Calculated properties

Calculations on a neutral Ga vacancy in InGaAl2N4 in Amm2 (32-atom cell) with GGA-PBEsol yield a total spin magnetic moment of the cell of 2.999 Bohr magnetons and a maximum site-projected spin moment of 0.535 Bohr magnetons.
With HISS, we obtain for the (010) surface of GaAl4PAs4 in Cm, No. 8 (4.0 Å thick film) a calculated E_gap of 2.96 eV.
With HSE06, we obtain for Fe3Si4 in C2/m, No. 12 (remark: doubtful: it includes the strain energy of another functional's geometry) a heat of formation of 0.04 eV per atom.
With GGA-PBEsol, we obtain for the (100) surface of Rh2Pt in I4/mmm, No. 139 (6.8 Å thick film) a specific surface energy of 2.66 J m⁻².
With GGA-PBEsol, we obtain for an aluminum-for-cobalt substitution (Al(Co)) in RuFeCoGa in F-43m, No. 216 (sublattice concentration 1/8) a density of states within about 0.4 eV of the Fermi energy of 0.599 states/eV per atom, a spin polarization near the Fermi level of 5.99 %, a total spin magnetic moment of the cell of 34.22 Bohr magnetons and a maximum site-projected spin moment of 2.879 Bohr magnetons.
With HSE06, we obtain for the (100) surface of Zn3Sb2 in P-1 (12.7 Å film) a calculated E_gap of 0.85 eV.
Calculations on the (100) surface of RuRh4Pt4 in I4/mmm, No. 139 (16.3 Å thick film) with HSE06 yield a density of states within about 0.2 eV of the Fermi energy of 0.936 states/eV per atom.
Calculations on Br substituting for Se in CdSe in Fm-3m (1 in 16) with optB88-vdW (remark: doubtful: it includes the strain energy of another functional's geometry) yield a substitution energy of -1.21 eV.